formula, symmetry, case, functional, remark, calculated electronic band gap [eV], lab value
Hf4Ti3N7, C2/m, -1% uniaxial strain along [010], DFT (PBEsol), -, 0.00, -
PdAuAg6, P4/mmm, "-3% [001] uniaxial strain, lateral dimensions fixed", rVV10, -, 0.00, -
α-Ta5Si3, -, +0.5% (110) biaxial strain, DFT (PBEsol), -, 0.00, "unstrained Ta5Si3 (I4/mcm): band gap 0 eV (metallic, no gap)"
HfZrO4, Pmmn, +2% biaxial strain in the (001) plane, HSE06@PBE, -, 5.87, -
CdZn5S5Se, P3m1, +2% (11-20) biaxial strain, PBE+D3, -, 1.19, -
cubic HfO2, Fm-3m, -, HSE06@PBE, -, 5.69, "HfO2 (phase not stated): band gap 5.6 eV (approximate, gate dielectric)"
Hf2Zr2S3Se5, P3m1, +3% biaxial strain in the (0001) plane, HSE06@PBE, -, 1.35, -
SnSi2, P-3m1, constrained to the GeSi2 lattice, r²SCAN+rVV10, doubtful: so small a gap may close between the k-points, 0.03, -
Ga3P2As, P-3m1, on the lattice of In3P2As, WC, -, 0.00, -
ScGaS3, P3m1, P = 1 GPa, DFT-LDA, -, 1.15, -
MgAgN, F-43m, -, HSEsol, -, 0.00, -
K3NbO8, I-42m, +2% (110) biaxial strain, HSE06@PBE, -, 5.15, -